Simulation summary

Calculations on Y₂Ir₆Si in Fm-3m with DFT-r2SCAN yield a magnetic moment per atom of 0.00 μB per atom.
With DFT-r2SCAN, we obtain for K₄Ba₄Bi₄HfSn₃O₂₄ in I4mm a bulk modulus of 137 GPa.
Calculations on TlDyS₂ in R-3m with DFT-HSE06 yield a formation energy from the elements of -1.65 eV per atom.
Calculations on BiZr7W16O64 in R3 with DFT-r2SCAN yield a ρ of 5.11 g/cm^3, a formation energy ΔE_cp relative to the most competing phases of 60 meV atom⁻¹ and an atomisation energy per atom of 6.55 eV per atom.
With DFT-r2SCAN, we obtain for PrErS₃ in P2₁/m (remark: 4f moments left out) a magnetic moment per atom of 0.00 μB per atom.
With DFT-r2SCAN, we obtain for Ta₈GeSiSb₄N₂ in I422 an atomic volume of 19.4 Å³ per atom.
Calculations on the Zr₅Ir₃C(11-21) surface in P6₃/mcm with DFT-r2SCAN yield an E_surf of 1.95 J m-2.
With DFT-r2SCAN, we obtain for Sc₂Zr₂Tl₄C₃ in R-3m a calculated energy band gap of 0.00 eV.
Calculations on MnTi₇O₁₆ in P2/m with DFT-r2SCAN yield a bulk modulus of 235 GPa.
With DFT-r2SCAN, we obtain for the (110) surface of In2GaBAs4 in I-4 an E_surf of 0.67 J m-2.
Calculations on NaSr₃GaSb₂Te₂ in P2₁/c with DFT-HSE06 yield a calculated minimum vertical gap between the valence and conduction bands of 1.43 eV and a calculated band gap with SOC of 1.23 eV.
Calculations on KY2Th6Al14Te2 in P-6m2 with DFT-r2SCAN yield a formation energy from the elements of -0.66 eV per atom.